First-principles data

## Ni substituting for Si at the coincidence interface of Si-terminated NiSi2(111) with Ti-terminated TiN(111), substituting for Si 2.6 Å from the interface plane, one antisite atom per 0.88 nm², matched at 7:12 surface cells, rotated by 10.9°, TiN strained by -2.8% and -2.8%
r²SCAN results
remark: not checked against measurements; an idealized interface, with no sites tried inside the TiN
energy change on moving the solute from a substitutional site in bulk NiSi2 to the segregation site: 0.35 eV

## Sb substituting for Si at the Σ11 (113)[1-10] symmetric tilt grain boundary in fluorite NiSi2, substituting on the most compressed Si site, one solute atom per 0.72 nm²
r²SCAN results
remark: not checked against measurements
energy change on moving the solute from a substitutional site in bulk NiSi2 to the segregation site: -0.42 eV